With r2SCAN+rVV10, we obtain for trigonal SnSiTe₃ [#162] (-1.5% (0001) biaxial strain) an atomic volume of 31.1 A^3/atom.

Calculations on monoclinic HfSSe [#12] (P = 3 GPa) with mBEEF yield an effective mass of electrons of 0.53 m_0.

With DFT (r2SCAN), we obtain for ZnPbH6 [R-3m] a density ρ of 6.257 g/cm^3, an average nearest-neighbour interatomic distance of 1.794 angstrom, a lattice parameter a of 4.409 angstrom, a length of lattice vector c of 13.18 angstrom and an average nearest-neighbor distance at the 6-coordinate Zn site of 1.688 angstrom.

Calculations on monoclinic V₅Pd [#12] (-1.5% (001) biaxial strain) with MEAM (force field) (remark: doubtful: it relaxed to a cell whose proportions differ from the given one's by over 8%) yield an elastic strain energy of 4.705 meV/atom and an average in-plane stress (σ_xx + σ_yy)/2 (tensile > 0) of -3.633 GPa.